Computed values

Calculations on trigonal ClO₆PtRb (P312) (+0.5% axial strain in the [0001] direction) with DFT (r2SCAN) yield a lattice constant a of 4.894 Å, a lattice constant c of 6.379 Å, a density of 5.169 g/cm³, a mean distance to the nearest neighbour of 1.869 Å, a shortest distance from Pt to its first shell of neighbours of 1.985 Å and a longest distance from Pt to its first shell of neighbours of 1.985 Å.